Computed values

[rev-vdW-DF2] atomic H adsorbed on Si-terminated Mo3Si(110) precovered with 11.8 N per nm², 1.35 nm² cell (remark: the surface itself rearranges; the layer rearranges into a higher form than its reference, and a lower one may exist; the layer has a lower arrangement that the search missed; may include a further rebuilding of the surface): d_min(H–Si), adsorbate H to surface Si = 1.49 angstrom
[rev-vdW-DF2] SiH3N(CH3)2 adsorbed on Si-terminated TaSi2(10-12) precovered with 15.7 F per nm², 1.53 nm² cell (remark: the surface itself rearranges; the layer rearranges into a lower form than its reference; it may split as it lands; the layer has a lower arrangement that the search missed; the search may have missed a lower arrangement of the layer; may include a further rebuilding of the surface): d_min(H–Si), adsorbate H to surface Si = 1.72 angstrom, C–N bond length in the adsorbate = 1.46 angstrom, N–Si bond length in the adsorbate = 1.69 angstrom, max. Si-H bond length (adsorbate) = 1.62 angstrom